1. trigonal ZnTiTeO6 (No. 163), 600 K: DFT-r2SCAN lattice thermal conductivity along the a axis 2.0 W/mK, κph ∥ b 2.0 W/mK, c-axis phonon thermal conductivity kph 1.6 W/mK
2. tetragonal TbVO4 (No. 141), 600 K: DFT-r2SCAN median heat-carrier MFP 18 nm, κ-weighted median phonon speed 3.1 km s⁻¹, median phonon lifetime (heat-carrying modes) 5.2 ps
3. orthorhombic Bi2O2S (No. 58): DFT-r2SCAN dominant Raman mode frequency 64 cm-1, percentage of the total Raman spectral area in the strongest line 37, Raman efficiency of the strongest peak 1800 ×10⁻⁹ per cm per sr, sum of the scattering efficiencies of all Raman lines 4800 ×10⁻⁹ per cm per sr, directionally averaged high-frequency permittivity 9.23
4. tetragonal NbRu (No. 123): DFT-r2SCAN (remark: has imaginary modes) largest imaginary phonon frequency -103 cm-1, maximum phonon frequency 229 cm-1
5. tetragonal BaGe2P2 (No. 105): DFT-r2SCAN dominant Raman mode frequency 339 cm-1, percentage of the total Raman spectral area in the strongest line 27, Raman efficiency of the strongest peak 4700 ×10⁻⁹ per cm per sr, sum of the scattering efficiencies of all Raman lines 17000 ×10⁻⁹ per cm per sr, directionally averaged high-frequency permittivity 10.85
6. SrPtGe3 (I4mm): PBEsol + spin-orbit coupling superconducting Tc for a Coulomb pseudopotential of 0.10 0.48 K, superconducting Tc for a Coulomb pseudopotential of 0.16 0.00 K
7. tetragonal Rb2Cu2TiS4 (No. 132): DFT-r2SCAN rms thermal displacement of Rb atoms parallel to c at 298 K 0.138 Å, square root of the mean-square displacement (MSD) of Rb along an axis normal to c at 298 K 0.136 Å, rms thermal displacement of Cu atoms parallel to c at 298 K 0.134 Å, square root of the mean-square displacement (MSD) of Cu along an axis normal to c at 298 K 0.113 Å, rms thermal displacement of Ti atoms parallel to c at 298 K 0.097 Å, square root of the mean-square displacement (MSD) of Ti along an axis normal to c at 298 K 0.082 Å
8. defect chalcopyrite HgGa2Se4 (No. 82), electrons: r2SCAN + spin-orbit coupling maximum power factor divided by relaxation time at 600 K with a Seebeck coefficient magnitude of at least 100 μV/K 4.2 ×10¹⁰ W/(m K² s), maximum power factor divided by relaxation time at 900 K with a Seebeck coefficient magnitude of at least 100 μV/K 9.0 ×10¹⁰ W/(m K² s)
9. orthorhombic Sm3GaO6 (No. 36), 300 K: DFT-r2SCAN upper cut-off frequency enclosing 50% of the integrated spectral thermal conductivity κ(ω) for 100 nm grains 64 cm-1, upper cut-off frequency enclosing 90% of the integrated spectral thermal conductivity κ(ω) for 100 nm grains 183 cm-1
10. monoclinic PrP5 (No. 11): DFT-r2SCAN vibrational Helmholtz free energy at 50 K 49 meV atom⁻¹, vibrational Helmholtz free energy at 100 K 46 meV atom⁻¹, vibrational Helmholtz free energy at 200 K 33 meV atom⁻¹, vibrational Helmholtz free energy at 298 K 11 meV atom⁻¹, vibrational Helmholtz free energy at 600 K -96 meV atom⁻¹, vibrational Helmholtz free energy at 1000 K -296 meV atom⁻¹
11. Au2SnS3 (Cmc21): r2SCAN and r2SCAN+rVV10 (remark: signs depend on the cell's orientation) lattice contribution to the linear electro-optic coefficient r23 0.24 pm/V, lattice contribution to the linear electro-optic coefficient r13 0.31 pm/V, lattice contribution to the linear electro-optic coefficient r51 0.60 pm/V, lattice contribution to the linear electro-optic coefficient r42 -0.21 pm/V, lattice contribution to the linear electro-optic coefficient r33 0.07 pm/V
12. σ-Ni2P2O7: r2SCAN+U one-dimensional rms displacement of Ni atoms at 0 K 0.041 Å, one-dimensional rms displacement of P atoms at 0 K 0.038 Å, one-dimensional rms displacement of O atoms at 0 K 0.057 Å
13. monoclinic Al2Si2O7 (No. 12), electrons: HSE06 + spin-orbit coupling absolute Seebeck coefficient S(T = 600 K) at doping level N = 1e+18 cm⁻³ -472 uV/K, absolute Seebeck coefficient S(T = 600 K) at doping level N = 1e+19 cm⁻³ -277 uV/K, absolute Seebeck coefficient S(T = 600 K) at doping level N = 1e+20 cm⁻³ -109 uV/K
14. tetragonal Zn2SiS4 (No. 121): DFT-r2SCAN (remark: signs depend on the cell's orientation) linear EO (Pockels) coefficient r41 -2.56 pm/V, linear EO (Pockels) coefficient r63 -2.31 pm/V
15. hexagonal YZnGe (No. 194): DFT-r2SCAN Drude plasma energy 2.7 eV, rms Fermi velocity 0.57 ×10⁶ m/s, Fermi-level density of states g(EF) summed over spin 0.17 per eV per atom, dimensionless electron–phonon coupling (EPC) strength λ 0.19, transport electron-phonon coupling constant 0.19, phonon energy at which the cumulative transport electron-phonon coupling reaches half its total 16 meV
16. GeSi2As4 (I-42m), at 300 K: DFT-r2SCAN a-axis lattice thermal conductivity of a single 100 nm grain 8.2 W/mK, intragrain lattice thermal conductivity along b for a grain size of 100 nm 8.2 W/mK, intragrain lattice thermal conductivity along c for a grain size of 100 nm 6.5 W/mK